DFT results

formula & symmetry & system & functional & remark & result \\
\hline
NbW & No. 65 & (010) surface, slab thickness = 9.1 Å & PET-OMat-S (machine-learned potential) & - & surface energy per unit area 2.6 J/m^2 \\
N₃NbTa₂ & No. 174 & tantalum-site tungsten (3-fold site), 1 of 12 replaced & PBEsol & - & average DOS within approximately ±0.4 eV of the Fermi level 0.159 states/eV per atom \\
α-quartz O₂Si & No. 154 & silicon-site germanium, 1 of 9 replaced & LDA & - & a 4.880 Å; lattice parameter c 5.395 Å; average distance from the dopant site to its 4 nearest neighbors 1.727 Å; lattice volume change on a per-atom basis 0.496 % \\
AuMn₂NiSb₂ & No. 160 & - & PET-OMat-S (machine-learned potential) & without LO-TO splitting & ω_max(Γ) 223 1/cm \\